Crystal  Symmetry  Theory  Lowest optical-branch frequency at the BZ center (negative for an imaginary mode) [cm-1]  Average electronic part of the relative permittivity  n_avg (long-wavelength limit, mean over directions)
AlGaPAs  Pmm2  DFT-PBEsol  93.99  10.39  3.223